orthorhombic Pt1 Rh1 (Pmmn) was studied in DFT-r2SCAN, where its electron-phonon coupling constant λ equals 0.518 and its electrons' mean free path at 300 K equals 4.809 nm.
cubic Ir1 Ta2 W1 (Fm-3m) was studied in DFT-r2SCAN, where its electron-phonon coupling constant λ equals 0.750 and its electrons' mean free path at 300 K equals 3.499 nm.
C54 TiGe2 (Fddd) was studied in DFT-PBEsol, where its electron-phonon coupling constant λ equals 0.267 and its electrons' mean free path at 300 K equals 11.68 nm.
Within DFT-PBEsol, orthorhombic Mo2 W1 (Cmcm) is found to have an electron-phonon coupling constant λ of 0.364 and an electrons' mean free path at 300 K of 13.81 nm.